First-principles data

Calculations on BaSr5Te6 (barium strontium telluride) (C2/m) with r2SCAN+rVV10 yield a ⟨V_Bader⟩(Ba) of 28.4 Å3, a ⟨V_Bader⟩(Sr) of 20.9 Å3 and a ⟨V_Bader⟩(Te) of 54.0 Å3.

Calculations on K3AcNp2Se6 (potassium actinium neptunium selenide) (C2/m) with r2SCAN+rVV10 yield a ⟨V_Bader⟩(K) of 21.8 Å3, a ⟨V_Bader⟩(Ac) of 25.6 Å3, a ⟨V_Bader⟩(Np) of 22.8 Å3 and a ⟨V_Bader⟩(Se) of 40.4 Å3.

Calculations on La4Ti5Te3O24 (P1) with DFT (r2SCAN) yield a ⟨V_Bader⟩(La) of 18.7 Å3, a ⟨V_Bader⟩(Ti) of 7.0 Å3, a ⟨V_Bader⟩(Te) of 10.6 Å3 and a ⟨V_Bader⟩(O) of 14.1 Å3.

Calculations on RbLi2InBr6 (rubidium lithium indium bromide) (R-3) with r2SCAN+rVV10 yield a ⟨V_Bader⟩(Rb) of 28.9 Å3, a ⟨V_Bader⟩(Li) of 3.9 Å3, a ⟨V_Bader⟩(In) of 15.0 Å3 and a ⟨V_Bader⟩(Br) of 38.3 Å3.